At the r2SCAN meta-GGA level, a H–Sc defect pair (Hᵢ–Sc(Hf)) in monoclinic HfO₂ (#14) (charge 0, atom: O with 1 H at 0.99 Å, 2 Hf at 2.16 to 2.24 Å and 1 Sc at 2.19 Å, 1.0 Å from the defect) shows a ground-state Bader charge of O of -1.36 e and a Δq_Bader(O) relative to the pristine bulk of -0.07 e.